| Compound | Space group | Case | Theory | Remark | Result | experimental value |
|---|---|---|---|---|---|---|
| Y2ScRh3 | - | (010) film, about 14 Å thick ({110} on the underlying cubic axes), with Co for the outermost Rh | PBEsol | - | workfunction 3.32 eV | - |
| Be$_2$Ge$_4$MgN$_8$Zn | Pm | - | SCAN | doubtful: it includes the strain energy of another functional's geometry | energy of mixing ΔE$_{mix}$ (reference states: BeZnGe$_2$N$_4$ and BeMgGe$_2$N$_4$, both in space group Ama2) 0.155 meV per atom | - |
| AuSnU | P6$_3$/mmc | (11$\bar{2}$0) surface, thickness t = 7.5 Å | r2SCAN | - | total magnetic moment per atom 1.06 μ_B/atom | - |
| Ir$_3$NiSi$_2$ | P$\bar{4}$m2 | - | r2SCAN | - | mean density of states in a window of roughly ±0.4 eV centred on E$_F$ 0.567 states/eV per atom | - |
| CuLaNi$_4$ | P$\bar{6}$m2 | Mn atom occupying a Cu lattice site, 1/6 substitution | r2SCAN | - | mean density of states in a window of roughly ±0.4 eV centred on E$_F$ 0.763 states/eV per atom; DOS spin polarization near E$_F$ -40.87 %; cell spin magnetic moment 10.11 μ_B; maximum spin magnetic moment on a single atom 3.699 μ_B | - |
| Cs$_2$F$_4$O$_2$Os | I4/mmm | - | HSE06 | doubtful | calculated width of the largest electronic gap close to E$_F$ 3.177 eV | - |
| Al$_3$CuPt$_4$ | Fmmm | - | r2SCAN | - | mean atomic volume 14.0 Å3/atom | - |
| PdAgS4 | P2/c | (010) surface, 11.6 Å film | vdW-DF-cx | - | mean density of states in a window of roughly ±0.2 eV centred on E$_F$ 0.584 states/eV per atom | - |
| Co$_2$GeMn | Fm$\bar{3}$m | Pt atom occupying a Mn lattice site, 1/8 substitution | PBEsol | doubtful: the average over energy may be far from the value at the Fermi level itself, and can even change the other way | mean density of states in a window of roughly ±0.4 eV centred on E$_F$ 0.477 states/eV per atom; DOS spin polarization near E$_F$ 24.93 % | - |
| CGaNb$_2$ MAX phase | - | Au atom occupying a Nb lattice site, 1/16 substitution | r2SCAN+SOC | - | energy of substitution 3.28 eV | - |
| AgCu$_2$Y$_6$Zn$_3$ | I4mm | - | r2SCAN | - | mean atomic volume 22.2 Å3/atom | - |
| epsilon-CW$_2$ | - | (11$\bar{2}$0) surface, thickness t = 7.8 Å | BEEF-vdW | - | workfunction 4.23 eV | CW2 (phase not stated): work function 3.8 eV |
| Ag$_4$AuCuN$_2$Te$_8$ | P$\bar{4}$ | - | PBEsol | - | mean density of states in a window of roughly ±0.4 eV centred on E$_F$ 0.492 states/eV per atom; highest zone-center phonon frequency of the computed cell 374.3 cm-1 | - |
| Br$_6$In$_2$KY | R3 | neutral antisite Y on the In sublattice (site 2 of 2), 30-atom simulation cell | DD-PBE0 | - | calculated width of the largest electronic gap close to E$_F$ 2.166 eV; calculated E$_{gap}$ (HOMO-LUMO) 1.484 eV; cell spin magnetic moment 2 μ_B; maximum spin magnetic moment on a single atom 0.582 μ_B | - |
| VPd5Au2 | I4/mmm | - | PBEsol | - | lowest q = 0 optical phonon frequency ν$_{opt}$ (minus sign if imaginary) 85.56 cm-1 | - |
| Ba$_3$CaMg | Cmcm | - | PET-MAD-S 1.6 (machine-learned potential) | - | bulk modulus B 10 GPa | - |